Simulation summary

According to DFT-PBEsol, Na2La4Ta2S11O [P1] (under 4.5 GPa pressure) has a theoretical lowest direct bandgap of 1.242 eV.